Relaxed structures from a DFT study of Si2H6 adsorbed on Si-terminated PtSi(011) (axes b < a < c) precovered with 3.8 CH2CHCH2 per nm²

They can include metastable forms and reference structures, such as a clean host or a free molecule. Learned potentials proposed many of the starting structures, and made any amorphous part.

A slab (C18H36Pt48Si50), relaxed in rev-vdW-DF2 with the first 48 atoms held:
152
Lattice="13.2958 0 0 -5.9615 11.8844 0 0 0 27.5" pbc="T T F"
Si 6.135 1.099 6
Si 12.101 1.52 6
Si 1.321 4.07 6
Si 7.286 4.491 6
Si -3.494 7.041 6
Si 2.472 7.462 6
Si 4.988 10.012 6
Si -2.342 10.433 6
Pt 3.877 0.831 6.859
Pt 8.06 2.352 6.859
Pt -0.938 3.802 6.859
Pt 3.245 5.323 6.859
Pt 7.544 6.773 6.859
Pt -1.569 8.294 6.859
Pt 2.729 9.744 6.859
Pt 6.912 11.265 6.859
Pt 10.164 0.376 7.21
Pt 1.167 1.826 7.21
Pt 5.35 3.347 7.21
Pt 9.648 4.797 7.21
Pt 0.535 6.318 7.21
Pt 4.834 7.768 7.21
Pt -4.279 9.289 7.21
Pt 0.019 10.739 7.21
Si 7.906 0.108 8.069
Si 10.422 2.658 8.069
Si 3.091 3.079 8.069
Si 5.607 5.629 8.069
Si -1.723 6.051 8.069
Si 0.793 8.601 8.069
Si 6.758 9.022 8.069
Si -4.021 11.572 8.069
Si 4.608 0.151 9.099
Si 7.124 2.701 9.099
Si -0.206 3.122 9.099
Si 2.31 5.672 9.099
Si 8.275 6.093 9.099
Si -2.505 8.643 9.099
Si 3.461 9.065 9.099
Si 5.977 11.615 9.099
Pt 0.567 0.984 9.958
Pt 4.866 2.433 9.958
Pt 9.049 3.955 9.958
Pt 0.051 5.405 9.958
Pt 4.234 6.926 9.958
Pt 8.533 8.376 9.958
Pt -0.58 9.897 9.958
Pt 3.719 11.347 9.958
Pt -2.693 6.403 10.247
Pt 6.937 0.469 10.278
Pt 11.181 1.955 10.254
Pt 2.121 3.437 10.278
Pt 6.363 4.925 10.256
Pt 1.55 7.903 10.26
Pt 5.792 9.378 10.254
Pt -3.265 10.877 10.251
Si 2.85 1.295 11.079
Si 8.938 1.642 11.085
Si -1.942 4.251 11.086
Si 4.125 4.608 11.084
Si 6.533 7.225 11.09
Si -0.705 7.592 11.079
Si 1.704 10.21 11.084
Si 7.773 10.572 11.093
Si -0.43 1.178 12.314
Si 5.524 1.617 12.293
Si 8.025 4.143 12.299
Si 0.722 4.56 12.28
Si 3.225 7.099 12.29
Si 9.186 7.544 12.273
Si -1.562 10.083 12.288
Si 4.361 10.541 12.291
Pt 10.52 0.977 13.034
Pt 5.702 3.931 13.047
Pt 10.025 5.327 12.972
Pt 0.896 6.883 13.014
Pt 5.197 8.306 12.995
Pt -3.919 9.87 12.984
Pt 3.597 0.387 13.143
Pt 1.55 2.358 13.102
Pt 0.4 11.287 13.098
Pt 7.815 1.857 13.174
Pt -1.217 3.372 13.208
Pt 3.008 4.812 13.175
Pt 7.249 6.34 13.203
Pt -1.829 7.787 13.196
Pt 2.435 9.3 13.155
Pt 6.638 10.762 13.216
Si 1.34 0.101 14.093
Si 3.82 2.685 14.136
Si 9.779 3.122 14.103
Si -0.978 5.668 14.088
Si 4.96 6.086 14.112
Si 7.505 8.639 14.078
Si 0.179 9.022 14.091
Si 2.677 11.619 14.116
C -1.658 7.689 15.511
C 6.873 10.641 15.538
H -2.702 7.866 15.794
C -0.706 8.84 15.785
H 5.836 10.82 15.834
C -5.469 11.79 15.795
H 5.161 0.446 15.888
H 7.358 3.979 15.943
C -1.15 6.301 15.874
C 7.377 9.246 15.879
H -1.262 9.779 15.942
H -0.062 0.844 15.965
C 4.229 2.432 15.999
C 9.455 3.325 15.982
C 4.646 6.22 15.999
H 2.455 6.448 16.001
H 3.484 10.312 16.026
C 3.075 11.337 15.974
H 5.182 2.969 16.153
H 9.833 0.154 16.273
H 9.228 2.304 16.332
C 8.345 4.252 16.336
H 4.655 5.171 16.347
C 4.381 1.007 16.415
H -0.263 3.409 16.396
H 10.408 3.641 16.441
H -1.905 5.714 16.417
H -0.211 6.306 16.448
H 5.52 6.723 16.446
C 3.377 6.891 16.4
H 6.625 8.662 16.431
H 8.327 9.238 16.435
H 3.447 2.943 16.586
H -0.033 8.665 16.643
H 1.032 10.809 16.599
H -4.766 11.621 16.627
C 1.867 11.478 16.836
C 8.471 5.374 17.053
C 3.298 7.977 17.177
H 7.61 6.01 17.268
C 3.667 0.399 17.37
H 2.339 8.427 17.439
H 9.433 5.694 17.464
H 4.192 8.451 17.592
H -2.12 11.237 17.631
C 7.677 0.474 17.832
H 2.897 0.928 17.935
Si 0.05 3.252 17.852
H 1.42 2.672 17.978
H 11.547 0.618 18.097
H 8.475 1.162 18.119
H 6.745 0.535 18.395
H 0.051 4.598 18.503
Si 11.777 1.857 18.903
H 10.472 2.567 19.057
H 12.267 1.458 20.256

A slab (C18H36Pt48Si50), relaxed in rev-vdW-DF2 with the first 48 atoms held:
152
Lattice="13.2958 0 0 -5.9615 11.8844 0 0 0 27.5" pbc="T T F"
Si 6.135 1.099 6
Si 12.101 1.52 6
Si 1.321 4.07 6
Si 7.286 4.491 6
Si -3.494 7.041 6
Si 2.472 7.462 6
Si 4.988 10.012 6
Si -2.342 10.433 6
Pt 3.877 0.831 6.859
Pt 8.06 2.352 6.859
Pt -0.938 3.802 6.859
Pt 3.245 5.323 6.859
Pt 7.544 6.773 6.859
Pt -1.569 8.294 6.859
Pt 2.729 9.744 6.859
Pt 6.912 11.265 6.859
Pt 10.164 0.376 7.21
Pt 1.167 1.826 7.21
Pt 5.35 3.347 7.21
Pt 9.648 4.797 7.21
Pt 0.535 6.318 7.21
Pt 4.834 7.768 7.21
Pt -4.279 9.289 7.21
Pt 0.019 10.739 7.21
Si 7.906 0.108 8.069
Si 10.422 2.658 8.069
Si 3.091 3.079 8.069
Si 5.607 5.629 8.069
Si -1.723 6.051 8.069
Si 0.793 8.601 8.069
Si 6.758 9.022 8.069
Si -4.021 11.572 8.069
Si 4.608 0.151 9.099
Si 7.124 2.701 9.099
Si -0.206 3.122 9.099
Si 2.31 5.672 9.099
Si 8.275 6.093 9.099
Si -2.505 8.643 9.099
Si 3.461 9.065 9.099
Si 5.977 11.615 9.099
Pt 0.567 0.984 9.958
Pt 4.866 2.433 9.958
Pt 9.049 3.955 9.958
Pt 0.051 5.405 9.958
Pt 4.234 6.926 9.958
Pt 8.533 8.376 9.958
Pt -0.58 9.897 9.958
Pt 3.719 11.347 9.958
Pt -2.692 6.403 10.248
Pt 6.938 0.468 10.278
Pt 11.181 1.955 10.252
Pt 2.12 3.437 10.275
Pt 6.364 4.925 10.254
Pt 1.551 7.905 10.262
Pt 5.791 9.377 10.256
Pt -3.265 10.877 10.251
Si 2.85 1.295 11.078
Si 8.938 1.641 11.087
Si -1.942 4.25 11.086
Si 4.124 4.609 11.078
Si 6.532 7.225 11.092
Si -0.703 7.591 11.081
Si 1.706 10.21 11.089
Si 7.772 10.572 11.092
Si -0.432 1.176 12.313
Si 5.524 1.613 12.292
Si 8.025 4.138 12.3
Si 0.717 4.563 12.28
Si 3.222 7.101 12.292
Si 9.185 7.542 12.271
Si -1.562 10.08 12.288
Si 4.361 10.538 12.294
Pt 10.519 0.975 13.028
Pt 5.702 3.927 13.038
Pt 10.023 5.323 12.971
Pt 0.892 6.887 13.017
Pt 5.195 8.303 13
Pt -3.919 9.869 12.981
Pt 3.595 0.387 13.144
Pt 1.546 2.359 13.098
Pt 0.397 11.286 13.095
Pt 7.815 1.852 13.179
Pt -1.218 3.372 13.21
Pt 3.006 4.81 13.166
Pt 7.248 6.337 13.203
Pt -1.832 7.785 13.194
Pt 2.435 9.3 13.167
Pt 6.64 10.759 13.217
Si 1.34 0.101 14.09
Si 3.815 2.685 14.13
Si 9.777 3.118 14.105
Si -0.982 5.669 14.09
Si 4.958 6.077 14.106
Si 7.508 8.636 14.077
Si 0.18 9.028 14.104
Si 2.67 11.607 14.118
C -1.67 7.69 15.508
C 6.882 10.639 15.537
H -2.718 7.85 15.784
C -0.738 8.856 15.779
H 5.844 10.807 15.841
C -5.468 11.795 15.791
H 5.146 0.474 15.939
C -1.144 6.309 15.875
C 7.401 9.248 15.877
H -1.303 9.794 15.907
H -0.066 0.846 15.954
C 4.203 2.464 16
C 9.466 3.355 15.985
H 7.333 3.882 15.971
C 4.686 6.188 16.003
C 3.068 11.419 15.989
H 2.562 5.617 16.149
H 9.897 0.2 16.155
H 5.146 3.017 16.156
H 3.395 10.384 16.181
C 8.312 4.235 16.318
C 4.361 1.049 16.446
H 9.312 2.339 16.388
H 10.404 3.745 16.413
H 5.08 5.224 16.375
H -1.882 5.72 16.439
H -0.195 6.327 16.431
H 5.343 6.984 16.388
H 8.363 9.252 16.412
H -0.396 3.294 16.455
C 3.282 6.387 16.457
H 6.668 8.664 16.455
H 3.409 2.979 16.569
H -0.075 8.714 16.647
H -4.768 11.634 16.628
H 7.488 0.933 16.724
C 1.921 11.802 16.86
C 8.391 5.411 16.951
H 7.501 6.011 17.148
C 2.855 7.428 17.178
H 9.344 5.814 17.303
C 3.637 0.458 17.404
H 1.811 7.52 17.482
H 3.538 8.219 17.5
H -2.151 11.302 17.686
C 1.339 11.007 17.764
H 2.856 0.997 17.946
Si -0.154 3.146 17.926
H 1.697 9.99 17.94
H 11.634 0.329 18.116
H 1.257 2.695 18.124
H 0.493 11.352 18.359
H -0.311 4.482 18.578
Si 11.646 1.61 18.887
H 10.262 2.169 18.901
H 12.059 1.314 20.291

A slab (C18H36Pt48Si50), relaxed in rev-vdW-DF2 with the first 48 atoms held:
152
Lattice="13.2958 0 0 -5.9615 11.8844 0 0 0 27.5" pbc="T T F"
Si 6.135 1.099 6
Si 12.101 1.52 6
Si 1.321 4.07 6
Si 7.286 4.491 6
Si -3.494 7.041 6
Si 2.472 7.462 6
Si 4.988 10.012 6
Si -2.342 10.433 6
Pt 3.877 0.831 6.859
Pt 8.06 2.352 6.859
Pt -0.938 3.802 6.859
Pt 3.245 5.323 6.859
Pt 7.544 6.773 6.859
Pt -1.569 8.294 6.859
Pt 2.729 9.744 6.859
Pt 6.912 11.265 6.859
Pt 10.164 0.376 7.21
Pt 1.167 1.826 7.21
Pt 5.35 3.347 7.21
Pt 9.648 4.797 7.21
Pt 0.535 6.318 7.21
Pt 4.834 7.768 7.21
Pt -4.279 9.289 7.21
Pt 0.019 10.739 7.21
Si 7.906 0.108 8.069
Si 10.422 2.658 8.069
Si 3.091 3.079 8.069
Si 5.607 5.629 8.069
Si -1.723 6.051 8.069
Si 0.793 8.601 8.069
Si 6.758 9.022 8.069
Si -4.021 11.572 8.069
Si 4.608 0.151 9.099
Si 7.124 2.701 9.099
Si -0.206 3.122 9.099
Si 2.31 5.672 9.099
Si 8.275 6.093 9.099
Si -2.505 8.643 9.099
Si 3.461 9.065 9.099
Si 5.977 11.615 9.099
Pt 0.567 0.984 9.958
Pt 4.866 2.433 9.958
Pt 9.049 3.955 9.958
Pt 0.051 5.405 9.958
Pt 4.234 6.926 9.958
Pt 8.533 8.376 9.958
Pt -0.58 9.897 9.958
Pt 3.719 11.347 9.958
Pt -2.692 6.403 10.248
Pt 6.938 0.468 10.278
Pt 11.181 1.955 10.252
Pt 2.12 3.437 10.275
Pt 6.364 4.925 10.254
Pt 1.551 7.905 10.262
Pt 5.791 9.377 10.256
Pt -3.266 10.877 10.251
Si 2.85 1.295 11.078
Si 8.938 1.641 11.087
Si -1.942 4.25 11.086
Si 4.124 4.608 11.078
Si 6.532 7.225 11.092
Si -0.702 7.591 11.08
Si 1.706 10.21 11.088
Si 7.772 10.572 11.093
Si -0.432 1.175 12.313
Si 5.524 1.612 12.292
Si 8.025 4.138 12.3
Si 0.717 4.563 12.28
Si 3.222 7.1 12.293
Si 9.185 7.541 12.271
Si -1.562 10.08 12.288
Si 4.361 10.537 12.294
Pt 10.52 0.974 13.027
Pt 5.702 3.926 13.039
Pt 10.022 5.322 12.97
Pt 0.891 6.887 13.018
Pt 5.195 8.303 13.001
Pt -3.919 9.869 12.981
Pt 3.595 0.387 13.144
Pt 1.546 2.359 13.098
Pt 0.397 11.286 13.095
Pt 7.816 1.851 13.179
Pt -1.218 3.372 13.209
Pt 3.006 4.809 13.166
Pt 7.248 6.337 13.204
Pt -1.834 7.784 13.192
Pt 2.434 9.299 13.166
Pt 6.64 10.759 13.218
Si 1.34 0.101 14.091
Si 3.815 2.684 14.13
Si 9.778 3.116 14.104
Si -0.983 5.669 14.089
Si 4.958 6.077 14.107
Si 7.508 8.636 14.077
Si 0.179 9.027 14.104
Si 2.671 11.606 14.117
C -1.673 7.691 15.505
C 6.883 10.638 15.539
H -2.722 7.853 15.781
C -0.74 8.856 15.777
H 5.846 10.806 15.843
C -5.467 11.795 15.793
H 5.167 0.479 15.929
C -1.15 6.31 15.874
C 7.402 9.248 15.878
H -1.304 9.795 15.905
H -0.066 0.846 15.958
C 4.203 2.459 16
C 9.47 3.348 15.986
H 7.336 3.871 15.976
C 4.685 6.188 16.004
C 3.072 11.41 15.986
H 9.899 0.191 16.156
H 5.139 3.023 16.161
H 2.573 5.575 16.153
H 3.402 10.375 16.171
C 8.315 4.225 16.323
C 4.377 1.043 16.439
H 9.318 2.331 16.386
H -0.349 3.353 16.437
H 10.408 3.739 16.413
H 5.1 5.233 16.378
H -1.89 5.721 16.435
H -0.202 6.327 16.432
H 5.326 6.999 16.387
H 8.365 9.251 16.412
C 3.278 6.359 16.46
H 6.67 8.664 16.456
H 3.402 2.963 16.57
H -0.078 8.713 16.646
H -4.765 11.633 16.629
H 7.493 0.916 16.738
C 1.926 11.784 16.863
C 8.392 5.401 16.958
H 7.501 5.999 17.156
C 2.832 7.39 17.184
H 9.344 5.805 17.31
C 3.659 0.44 17.394
H 1.787 7.46 17.491
H 3.5 8.194 17.505
H -2.118 11.284 17.67
C 1.345 10.979 17.758
H 2.873 0.967 17.939
Si -0.088 3.19 17.903
H 1.703 9.96 17.922
H 11.531 0.474 18.078
H 1.3 2.665 18.073
H 0.499 11.316 18.358
H -0.161 4.531 18.56
Si 11.653 1.728 18.883
H 10.309 2.374 18.966
H 12.097 1.364 20.262

A slab (C18H36Pt48Si50), relaxed in rev-vdW-DF2 with the first 48 atoms held:
152
Lattice="13.2958 0 0 -5.9615 11.8844 0 0 0 27.5" pbc="T T F"
Si 6.135 1.099 6
Si 12.101 1.52 6
Si 1.321 4.07 6
Si 7.286 4.491 6
Si -3.494 7.041 6
Si 2.472 7.462 6
Si 4.988 10.012 6
Si -2.342 10.433 6
Pt 3.877 0.831 6.859
Pt 8.06 2.352 6.859
Pt -0.938 3.802 6.859
Pt 3.245 5.323 6.859
Pt 7.544 6.773 6.859
Pt -1.569 8.294 6.859
Pt 2.729 9.744 6.859
Pt 6.912 11.265 6.859
Pt 10.164 0.376 7.21
Pt 1.167 1.826 7.21
Pt 5.35 3.347 7.21
Pt 9.648 4.797 7.21
Pt 0.535 6.318 7.21
Pt 4.834 7.768 7.21
Pt -4.279 9.289 7.21
Pt 0.019 10.739 7.21
Si 7.906 0.108 8.069
Si 10.422 2.658 8.069
Si 3.091 3.079 8.069
Si 5.607 5.629 8.069
Si -1.723 6.051 8.069
Si 0.793 8.601 8.069
Si 6.758 9.022 8.069
Si -4.021 11.572 8.069
Si 4.608 0.151 9.099
Si 7.124 2.701 9.099
Si -0.206 3.122 9.099
Si 2.31 5.672 9.099
Si 8.275 6.093 9.099
Si -2.505 8.643 9.099
Si 3.461 9.065 9.099
Si 5.977 11.615 9.099
Pt 0.567 0.984 9.958
Pt 4.866 2.433 9.958
Pt 9.049 3.955 9.958
Pt 0.051 5.405 9.958
Pt 4.234 6.926 9.958
Pt 8.533 8.376 9.958
Pt -0.58 9.897 9.958
Pt 3.719 11.347 9.958
Pt -2.693 6.403 10.248
Pt 6.937 0.469 10.28
Pt 11.18 1.956 10.253
Pt 2.121 3.438 10.269
Pt 6.364 4.923 10.265
Pt 1.551 7.904 10.259
Pt 5.792 9.377 10.254
Pt -3.266 10.878 10.251
Si 2.854 1.295 11.078
Si 8.936 1.643 11.087
Si -1.944 4.251 11.086
Si 4.125 4.606 11.082
Si 6.533 7.225 11.092
Si -0.703 7.592 11.077
Si 1.702 10.212 11.085
Si 7.771 10.573 11.095
Si -0.436 1.178 12.309
Si 5.528 1.612 12.297
Si 8.018 4.139 12.303
Si 0.714 4.565 12.276
Si 3.229 7.106 12.29
Si 9.184 7.542 12.272
Si -1.557 10.082 12.291
Si 4.366 10.541 12.291
Pt 10.52 0.98 13.028
Pt 10.018 5.322 12.972
Pt 0.894 6.885 13.013
Pt 5.204 8.314 12.998
Pt -3.914 9.87 12.977
Pt 3.6 0.389 13.147
Pt 1.545 2.365 13.069
Pt 5.697 3.92 13.074
Pt 0.402 11.283 13.111
Pt 7.816 1.854 13.181
Pt -1.223 3.373 13.209
Pt 3.005 4.819 13.166
Pt 7.248 6.338 13.206
Pt -1.832 7.78 13.19
Pt 2.434 9.299 13.153
Pt 6.649 10.771 13.229
Si 1.346 0.11 14.082
Si 3.803 2.687 14.126
Si 9.777 3.121 14.114
Si -0.979 5.664 14.086
Si 4.958 6.09 14.11
Si 7.511 8.641 14.078
Si 0.177 9.017 14.095
Si 2.687 11.614 14.114
C -1.67 7.679 15.503
C 6.921 10.652 15.55
H -2.717 7.843 15.782
C -0.734 8.842 15.774
C -5.427 11.81 15.804
H 7.315 3.938 15.939
C -1.146 6.298 15.871
C 7.437 9.258 15.88
H -1.297 9.781 15.902
H 3.637 10.268 15.91
H 5.888 10.821 15.865
C 3.207 11.286 15.937
H -0.023 0.859 15.993
C 3.935 2.463 16.023
C 9.422 3.317 15.991
C 4.69 6.269 16.001
H 2.512 5.951 16.136
H 9.978 0.106 16.192
H 5.914 1.515 16.281
H 9.19 2.295 16.337
C 8.301 4.241 16.315
H 2.898 2.278 16.352
H 4.237 3.446 16.424
H 4.988 5.284 16.405
H -1.885 5.706 16.43
H -0.198 6.322 16.428
C 3.315 6.633 16.445
H 5.428 7.003 16.364
H 8.411 9.253 16.394
C 4.848 1.391 16.505
H 10.364 3.634 16.471
H 6.713 8.682 16.477
H 0.8 3.515 16.57
H -0.075 8.689 16.647
H -4.719 11.633 16.632
H 1.228 10.722 16.72
C 2.093 11.365 16.921
C 8.414 5.397 16.981
C 4.447 0.307 17.179
H 7.545 6.029 17.172
C 3.01 7.723 17.156
H 3.395 0.141 17.423
H 9.374 5.748 17.369
H 1.984 7.945 17.453
H 3.778 8.431 17.48
H -0.806 11.437 17.521
C 8.037 0.277 17.996
Si 0.374 3.621 18.001
H -1.075 3.252 18.082
H 8.881 0.929 18.237
H 0.521 5.041 18.441
H 7.184 0.306 18.675
H 1.478 0.809 19.048
H 3.086 2.605 19.343
Si 1.639 2.248 19.418
H 1.166 2.427 20.824
